According to DFT (LDA), AgNCO (space group R3m, #160) has a mean electron mass of 0.61 m_e.
According to DFT (PBEsol), Ga<sub>2</sub>AlN<sub>3</sub> (space group P3m1, #156) ((0001) biaxial strain, ε = +3%) has a mean electron mass of 0.18 m_e.
At the DFT (PBEsol) level, Ba<sub>3</sub>PbSe<sub>4</sub> (space group Pm-3m, #221) shows a mean electron mass of 0.19 m_e.
At the SCAN level, rock salt CaS (space group Fm-3m, #225) shows a mean electron mass of 0.42 m_e.
At the PBE+U level, Cu<sub>3</sub>La<sub>2</sub>AlO<sub>6</sub> (space group C2/m, #12) shows a mean electron mass of 0.80 m_e.
According to DFT (LDA), cubic Rb<sub>2</sub>Se has a mean electron mass of 0.29 m_e.
At the DFT (PBE) level, CsAu (space group Pm-3m) (-2.4% uniaxial strain along [001]) (remark: doubtful) shows a mean electron mass of 0.23 m_e.
At the PW91 level, Pb2SSe (space group P3m1) shows a mean electron mass of 0.28 m_e.
According to LDA (VWN), Sc<sub>2</sub>GaN<sub>3</sub> (space group I4/mmm, #139) has a mean electron mass of 0.24 m_e.
At the DFT (r2SCAN) level, CaCd<sub>2</sub>As<sub>2</sub> (space group P-3m1, #164) (with the lattice vectors of CaZn<sub>2</sub>As<sub>2</sub>) shows a mean electron mass of 0.12 m_e.
At the DFT (PBE) level, defect chalcopyrite ZnGa2Te4 (space group I-4) shows a mean electron mass of 0.11 m_e.
According to DFT (PBEsol), InBN<sub>2</sub> (space group P-4m2, #115) has a mean electron mass of 0.16 m_e.
At the SCAN level, wurtzite MgS (space group P6<sub>3</sub>mc, #186) shows a mean electron mass of 0.28 m_e.
According to DFT (PBE), cubic diamond (C) (uniaxially strained by +0.8% along [001]) has a mean electron mass of 0.40 m_e. In the lab, unstrained C (diamond, Fd-3m) shows an electron mass of 0.386 m_e (single crystal, conductivity, time-resolved cyclotron resonance).
At the rSCAN level, 3R-CuRhO<sub>2</sub> shows a mean electron mass of 0.56 m_e.
According to DFT (PBEsol), ordered Mg<sub>0.5</sub>Zn<sub>0.5</sub>Se (space group P3m1, #156) has a mean electron mass of 0.13 m_e.
At the DFT (PBEsol) level, scheelite-type CaSeO<sub>4</sub> shows a mean electron mass of 0.54 m_e.
According to TASK, rock salt CaSe ((001) biaxial strain, ε = -2%) (remark: doubtful) has a mean electron mass of 0.39 m_e.
According to DFT (PBEsol), Ca<sub>2</sub>ZnN<sub>2</sub> (space group I4/mmm, #139) ((001) biaxial strain, ε<sub>∥</sub> = +1.6%, ε<sub>⊥</sub> = 0) has a mean electron mass of 1.28 m_e.
According to DFT (PBEsol), rock-salt CsF (space group Fm-3m) has a mean electron mass of 0.40 m_e.
At the LAK level, cubic CeO<sub>2</sub> (uniaxially strained by -2% along [111]) (remark: doubtful) shows a mean electron mass of 3.57 m_e.
According to DFT (PBEsol), zinc-blende InP (space group F-43m) (at 1.5 GPa) has a mean electron mass of 0.05 m_e. In the lab, InP (F-43m) at ambient pressure shows an electron mass of 0.079 m_e (band edge).
According to DFT (PBEsol), GaBP<sub>2</sub> (space group P3m1, #156) ((0001) biaxial strain, ε = +2.4%) (remark: doubtful) has a mean electron mass of 0.33 m_e.
At the DFT (LDA) level, BN (space group F-43m) (at 2 GPa) shows a mean electron mass of 0.38 m_e.
According to DFT (PBE), Cs<sub>2</sub>HgO<sub>2</sub> (space group I4/mmm, #139) (remark: doubtful) has a mean electron mass of 0.80 m_e.
At the PBEsol+D3(BJ) level, Zn3S2Se (space group I-4m2) shows a mean electron mass of 0.14 m_e.
According to DFT (LDA), ordered Ga<sub>0.5</sub>Al<sub>0.5</sub>P (space group P-4m2, #115) (remark: doubtful) has a mean electron mass of 0.38 m_e.
At the optB88-vdW level, InAl<sub>2</sub>N<sub>3</sub> (space group I-4m2, #119) ((001) biaxial strain, ε = -4.5%) shows a mean electron mass of 0.23 m_e.
According to DFT (PBEsol), Hf<sub>4</sub>Ni<sub>4</sub>Sn<sub>3</sub>Ge (space group P-43m, #215) has a mean electron mass of 0.51 m_e.
According to DFT (PBEsol), ordered Cd<sub>0.5</sub>Zn<sub>0.5</sub>Te (space group R3m, #160) has a mean electron mass of 0.07 m_e.
According to DFT (LDA), ZrCoP (space group F-43m, #216) has a mean electron mass of 2.50 m_e.
At the DFT (PBEsol) level, zinc blende ZnS (at p = 5 GPa) shows a mean electron mass of 0.18 m_e. Experimentally, ZnS (zincblende, F-43m) at ambient pressure has an electron mass of 0.34 m_e (average mass at zone centre).